First-principles data

We ran HSE06 on monoclinic CsRbK2O4 (cesium rubidium potassium oxide) [C2] (remark: doubtful: it includes the strain energy of another functional's geometry) and found that its excess enthalpy over a mechanical mixture of C2/c CsKO2 and C2/c RbKO2 is 2.101 meV per atom.